Computed values

With r2SCAN+D3(BJ), we obtain for trigonal HfS$_{2}$ (space group P-3m1) (in the HfSe$_{2}$ lattice) an average nearest-neighbor distance of 2.566 Å and a mean distance between the sulfur site and the 3 closest atoms of 2.566 Å.

With r2SCAN, we obtain for monoclinic HfZrO$_{4}$ (space group C2/m) (in the HfTiO$_{4}$ lattice) an average nearest-neighbor distance of 1.943 Å and a mean distance between the zirconium site and the 6 closest atoms of 2.057 Å.

With PBEsol, we obtain for a nanosheet of PbGeAs$_{2}$ (in the PbSiAs$_{2}$ lattice) an average nearest-neighbor distance of 2.509 Å, an out-of-plane distance between the outermost atoms of 5.034 Å and a mean distance between the germanium site and the 4 closest atoms of 2.476 Å.

With PBEsol, we obtain for antiperovskite Ca$_{3}$SbN (uniaxially strained by +2% along [110], zero transverse strain) an average nearest-neighbor distance of 2.610 Å, a d$_{min}$(N–first shell) of 2.401 Å and a longest N–neighbour distance in the first coordination sphere of 2.425 Å.

Calculations on monoclinic HfPtS$_{2}$Se$_{2}$ (space group P2/m) (sheared by +2.25% between the [001] and [010] axes) with PBE+D3(BJ) yield an average nearest-neighbor distance of 2.490 Å, a d$_{min}$(Hf–first shell) of 2.542 Å and a longest Hf–neighbour distance in the first coordination sphere of 2.658 Å.

With PBE+D3(BJ), we obtain for trigonal InGaS$_{2}$ (space group P3m1) (in the InGaSe$_{2}$ lattice) an average nearest-neighbor distance of 2.494 Å and a mean distance between the sulfur site and the 3 closest atoms of 2.494 Å.

With PBEsol, we obtain for Co9Cu5 (space group P3m1) (-2.4% biaxial strain in the (0001) plane, other dimensions held) an average nearest-neighbor distance of 2.400 Å, a d$_{min}$(Cu–first shell) of 2.407 Å and a longest Cu–neighbour distance in the first coordination sphere of 2.513 Å.

Calculations on a nanosheet of Bi$_{5}$SbS$_{9}$ (biaxial strain ε$_{∥}$ = +1%) with PBE yield an average nearest-neighbor distance of 2.752 Å, an out-of-plane distance between the outermost atoms of 6.551 Å, a d$_{min}$(Sb–first shell) of 2.585 Å and a longest Sb–neighbour distance in the first coordination sphere of 2.585 Å.

With r2SCAN, we obtain for monoclinic NbSb$_{2}$ (space group C2/m) (+1.6% (010) biaxial strain, out-of-plane dimension fixed) an average nearest-neighbor distance of 2.895 Å, a d$_{min}$(Sb–first shell) of 2.862 Å and a longest Sb–neighbour distance in the first coordination sphere of 3.075 Å.

With PBE+D3(BJ), we obtain for tetragonal MgHgI$_{4}$ (space group P-4m2) (+1.5% (001) biaxial strain, out-of-plane dimension fixed) an average nearest-neighbor distance of 2.799 Å, a d$_{min}$(I–first shell) of 2.757 Å and a longest I–neighbour distance in the first coordination sphere of 2.842 Å.

Calculations on rhombohedral Pb$_{5}$Sn$_{2}$S$_{5}$Se$_{2}$ (space group R3m) (+3% (10-10) biaxial strain, out-of-plane dimension fixed) with PBE yield an average nearest-neighbor distance of 2.924 Å, a d$_{min}$(S–first shell) of 2.907 Å and a longest S–neighbour distance in the first coordination sphere of 3.268 Å.

Calculations on rhombohedral GaScAl$_{2}$O$_{6}$ (space group R3) (+2% (0001) biaxial strain, out-of-plane dimension fixed) with PBEsol yield an average nearest-neighbor distance of 1.928 Å, a d$_{min}$(Al–first shell) of 1.893 Å and a longest Al–neighbour distance in the first coordination sphere of 2.016 Å.